Computed values

Formula; Space group; System; Theory; Remark; Segregation energy at the site closest to the fault plane (negative = bound) [eV]; E_seg at the most stable site near the fault, negative for binding [eV]
platinum; Fm-3m; Fe_Pt at the (111) CTB; r2SCAN; not checked against measurements; 0.032; -0.022